DFT results

Ru(0001) with one hcp-bound O atom per four top-layer Ru atoms (2×2 periodicity), surface Ru atom (bonded to H and 9 Ru, and to Si of the adsorbate; 1.2 Å below the adsorbate-free surface's top heavy atom) beside reacted SiH3(NMe2) (split into C2H7NSi (on Ru) and 2 × H (on Ru)), coverage 0.99 per nm² by RPBE ΔSCF on r²SCAN+rVV10 geometries (remark: its lab check passed, but had no case like this; other products may be lower) => BE(Ru 3d5/2) relative to the Fermi edge with single-line experimental calibration 279.71 eV, ΔE$_B$(Ru 3d5/2) relative to the substrate line -0.28 eV